Q: What does optB88-vdW//r²SCAN+rVV10 give for the reaction O-H* + Si(nPr)(OMe)3 → O-Si(nPr)(OMe)2* + MeOH (Si(nPr)(OMe)3 = trimethoxy(propyl)silane) on amorphous Ta$_{2}$O$_{5}$ film surface with an areal OH density of 4.7/nm² (1.27 nm² surface unit cell) (remark: not checked against measurements; one patch of a glass that a learned potential made; the slab has a lower form)?
A: The reaction energy (from the separated reactants to the separated products, with the surface annealed) is -1.48 eV.

Task: estimate the optB88-vdW//rev-vdW-DF2 result for CH$_{3}$C(CH$_{2}$)N(a) → CH$_{3}$C(CH)N(a) + H(a) on the Mo(111) facet (remark: not checked against measurements).
Answer: reaction energy (each species adsorbed separately) -0.63 eV

Q: What does RPBE//rev-vdW-DF2 give for the dissociation of CH$_{3}$C(CH)CH$_{2}$* into CH$_{3}$C(CH)CH* and H* on Si-terminated hexagonal MoSi$_{2}$(10$\bar{1}$1) (remark: not checked against measurements)?
A: The reaction energy (each species adsorbed separately) is -0.24 eV.

Task: estimate the rev-vdW-DF2 result for the surface reaction Mo(NH$_{3}$)F$_{3}$(ads) → Mo(NH$_{2}$)F$_{3}$(ads) + H(ads) on the Mo/N-terminated (001) plane of β-Mo$_{2}$N (remark: this method puts whole depositions too far uphill).
Answer: reaction energy (each species adsorbed separately) -1.03 eV

Task: estimate the r²SCAN+rVV10//rev-vdW-DF2 result for the reaction Ni(CH2CHCH)(Cp)* → Ni(Cp)* + CH2CHCH* on Si-terminated NiSi2(111) (remark: this method puts whole depositions too far uphill).
Answer: reaction energy (each species adsorbed separately) -0.61 eV

Task: estimate the r²SCAN+rVV10//rev-vdW-DF2 result for decomposition of surface-bound CH$_{3}$C(CH$_{2}$)CCH to CH$_{2}$C(CH$_{2}$)CCH* and H* on Ru/Si-terminated CsCl-type RuSi (110) (remark: not checked against measurements).
Answer: reaction energy (each species adsorbed separately) 0.84 eV

Task: estimate the optB88-vdW//rev-vdW-DF2 result for the reaction CH3C(O)NCH* → CH3C(O)NC* + H* on Co(0001) (remark: not checked against measurements).
Answer: reaction energy (each species adsorbed separately) -0.29 eV

Q: What does optB88-vdW//r²SCAN+rVV10 give for the reaction MoOCl4 → MoOCl3* + Cl* at a full inhibitor layer of butanethiol (bound by BuSH → C4H9S* + ½ H2; 5.6 per nm²), less one molecule per cell, on pristine (100) surface of TiN (1.78 nm² surface unit cell) (remark: not checked against measurements; other bonds change too; the inhibitors move aside, over an unknown barrier; the reference layer relaxed to a lower form)?
A: The reaction energy (from the separated reactants to the adsorbed products) is -1.74 eV.

Q: What does RPBE//r²SCAN+rVV10 give for the etch step (*Ge)(*Si)(*SiCl)GeCl + HCl(g) → (*Ge)(*SiCl)GeCl2 + *SiH (HCl breaking the Ge-Si back bond) on Si$_{0.5}$Ge$_{0.5}$(100)-2×1 with one Cl saturating the dangling bond of each dimer atom (at the Ge that starts bonded to Cl at 2.16, Si at 2.41, Si at 2.47 and Ge at 2.44 Å, whose 2.41 Å bond breaks, 1.22 nm² cell) (remark: not checked against measurements; one random arrangement of the alloy; other bonds change too; the product probably lies well above its usual form)?
A: The reaction energy (from the separated reactants to the product) is 1.62 eV.

Q: What does RPBE//rev-vdW-DF2 give for the reaction of adsorbed cyclo[C(CC)CCC(CH)CHCH] with adsorbed O to adsorbed cyclo[C(C)CCC(CC)CHCH] and OH on Ru(10$\bar{1}$5) (remark: not checked against measurements)?
A: The reaction energy (each species adsorbed separately) is 0.53 eV.

Task: estimate the rev-vdW-DF2//r²SCAN+rVV10 result for the reaction MoO2Cl* + H2 → MoHO2* + HCl on amorphous HfO2 with 6.7 OH per nm², carrying the product of O-H* + MoO2Cl2 → O-MoO2Cl* + HCl (1.19 nm² cell) (remark: not checked against measurements; one patch of a glass that a learned potential made; the gaseous product is hardly bound there).
Answer: reaction energy (from the separated reactants to the adsorbed products) 1.25 eV

Task: estimate the optB88-vdW//rev-vdW-DF2 result for the reaction CH2CCHCCH* → CH2CCHCC* + H* on Al/Ni-terminated NiAl(110) (remark: not checked against measurements).
Answer: reaction energy (each species adsorbed separately) 0.19 eV

Q: What does rev-vdW-DF2 give for the elementary step ScCl$_{3}$* + AlI$_{2}$* → AlClI$_{2}$* + ScCl$_{2}$* on Al/Sc-terminated Al$_{3}$Sc(111) (remark: this method puts whole depositions too far uphill)?
A: The reaction energy (each species adsorbed separately) is 0.64 eV.

Q: What does rev-vdW-DF2//r²SCAN+rVV10 give for the etch step HF(g) → F (on 3 Y) + H (on 1 O) (HF splitting its H-F bond, starting over Y and O) on clean bixbyite Y$_{2}$O$_{3}$(111) (surface unit cell of 1.94 nm²) (remark: not checked against measurements)?
A: The reaction energy (from the separated reactants to the product) is -2.82 eV.

Task: estimate the rev-vdW-DF2 result for CH$_{3}$C(CH$_{2}$)NH(a) → CH$_{3}$C(CH$_{2}$)N(a) + H(a) on the Cu(111) facet (remark: not checked against measurements).
Answer: reaction energy (each species adsorbed separately) 0.56 eV

Q: What does r²SCAN+rVV10//rev-vdW-DF2 give for TiI3(ads) → TiI2(ads) + I(ads) on TiSi(210) (Si termination, b < c < a setting) (remark: this method puts whole depositions too far uphill)?
A: The reaction energy (each species adsorbed separately) is 0.63 eV.

Q: What does optB88-vdW//r²SCAN+rVV10 give for the reaction O-H* + TaCl5 → O-TaCl4* + HCl on amorphous SiO2 with 4.1 OH per nm² (1.45 nm² cell) (remark: not checked against measurements; one patch of a glass that a learned potential made; the slab has a lower form)?
A: The reaction energy (from the separated reactants to the adsorbed products) is -1.12 eV, the reaction energy (from the separated reactants to the separated products) is -0.89 eV and the desorption energy of the gaseous product is 0.23 eV.

Q: What does r²SCAN+rVV10//rev-vdW-DF2 give for HfNF* → HfF* + N* on the Hf/N-terminated HfN(100) surface (remark: this method puts whole depositions too far uphill; the program warned about an electronic state)?
A: The reaction energy (each species adsorbed separately) is 2.85 eV.

Q: What does optB88-vdW//rev-vdW-DF2 give for SiHN(C(CH$_{3}$)(NCH$_{3}$))(CH$_{3}$)* → Me-amd* + SiH* on the Si-terminated CoSi$_{2}$(111) surface (Me-amd: N,N'-dimethylacetamidinate) (remark: not checked against measurements)?
A: The reaction energy (each species adsorbed separately) is 0.19 eV.

Q: What does HSE06-D3(BJ)//r²SCAN+rVV10 give for the reaction H* + H* → H2(g) (recombinative desorption) at the two atoms of one dimer (Ge-H and Sn-H) on H-terminated Ge(001)-(2×1) (surface cell area 2.56 nm²) (remark: not checked against measurements; the surface rearranged as it relaxed)?
A: The reaction energy (to the separated products) is 1.04 eV, the reaction energy (to the adsorbed products, before desorption) is 0.94 eV and the desorption energy of the gaseous product is 0.10 eV.

Task: estimate the rev-vdW-DF2 result for O atom transfer from adsorbed HCHO to the Si-terminated Mo$_{5}$Si$_{3}$(110) surface, leaving CH$_{2}$* (remark: not checked against measurements).
Answer: reaction energy (each species adsorbed separately) -0.98 eV

Task: estimate the rev-vdW-DF2 result for the reaction CHC* → C2* + H* on Al-terminated θ-CuAl2(001) (remark: not checked against measurements; the surface itself rearranges).
Answer: reaction energy (each species adsorbed separately) 0.29 eV

Task: estimate the r²SCAN+rVV10//rev-vdW-DF2 result for CH$_{3}$CHC(a) → CH$_{2}$CHC(a) + H(a) on the Ni(111) facet (remark: not checked against measurements).
Answer: reaction energy (each species adsorbed separately) 0.22 eV

Task: estimate the rev-vdW-DF2 result for the reaction Rh(EtCp)(cod)* → Rh(cod)* + (EtCp)* on Rh(111) (cod: 1,5-cyclooctadiene) (remark: this method puts whole depositions too far uphill).
Answer: reaction energy (each species adsorbed separately) -2.12 eV

Q: What does ωB97M-V//r²SCAN+rVV10 give for the reaction Ru(tmm)(CO)3 → RuC7H6O3* (in which its C bonds to the surface's O; Ru(tmm)(CO)3 = tricarbonyl(trimethylenemethane)ruthenium) on hydroxylated ($\bar{1}$11) surface of monoclinic ZrO$_{2}$, with 4.5 bridging OH groups per nm² (1.33 nm² surface unit cell) (remark: not checked against measurements)?
A: The reaction energy (from the separated reactants to the adsorbed products, with the surface annealed) is -0.53 eV.

Task: estimate the r²SCAN+rVV10//rev-vdW-DF2 result for the elementary step CH$_{3}$CH* + O* → CH$_{3}$C* + OH* on W(110) (remark: not checked against measurements).
Answer: reaction energy (each species adsorbed separately) 0.34 eV

Task: estimate the rev-vdW-DF2 result for SiI$_{2}$OC(CH$_{3}$)(CHC(CH$_{3}$)(O))(ads) → acac(ads) + SiI$_{2}$(ads) on CoSi(100) (Co/Si-terminated) (acac: acetylacetonate) (remark: not checked against measurements; an adsorbate has partly split).
Answer: reaction energy (each species adsorbed separately) -0.18 eV

Task: estimate the optB88-vdW//rev-vdW-DF2 result for H atom transfer from adsorbed AlH(CH$_{3}$)Cl to the Al-terminated Al$_{3}$Ti(110) surface, leaving Al(CH$_{3}$)Cl* (remark: this method puts whole depositions too far uphill).
Answer: reaction energy (each species adsorbed separately) 0.05 eV

Task: estimate the rev-vdW-DF2 result for the surface reaction CH$_{3}$NCH_ads → CH$_{3}$NC_ads + H_ads on C54-type TiSi$_{2}$(131) terminated by both Si and Ti atoms (axis convention a < b < c) (remark: not checked against measurements).
Answer: reaction energy (each species adsorbed separately) 0.45 eV

Task: estimate the optB88-vdW//r²SCAN+rVV10 result for the reaction [C4H4N]* + MoCl5 → Cl* + [C4H4N]MoCl4 at a full inhibitor layer of pyrrole (bound by pyrrole + OH* → C4H4N* + H2O; 2.7 per nm²) on amorphous Al$_{2}$O$_{3}$ film surface with an areal OH density of 7.2/nm² (1.11 nm² surface unit cell) (remark: not checked against measurements; one patch of a glass that a learned potential made; the slab has a lower form).
Answer: reaction energy (from the separated reactants to the adsorbed products) -0.04 eV and reaction energy (from the separated reactants to the separated products) 0.38 eV

Task: estimate the RPBE//rev-vdW-DF2 result for formation of SiH$_{3}$SiH$_{2}$SiH$_{2}$* and HCl* from Si$_{3}$H$_{8}$* and Cl* on Ni-terminated δ-Ni$_{2}$Si(100), axes chosen so that b < a < c (remark: not checked against measurements; an adsorbate has partly split).
Answer: reaction energy (each species adsorbed separately) 0.29 eV

Task: estimate the r²SCAN+rVV10//rev-vdW-DF2 result for the reaction Co(tmeda)Cl* + AlH(CH3)2Cl* → Co(tmeda)(CH3)Cl* + AlH(CH3)Cl* on Al/Co-terminated CoAl(110) (tmeda: tetramethylethylenediamine) (remark: this method puts whole depositions too far uphill; the energy of spin polarization is rev-vdW-DF2's; the slab's lower magnetic state isn't used).
Answer: reaction energy (each species adsorbed separately) -0.13 eV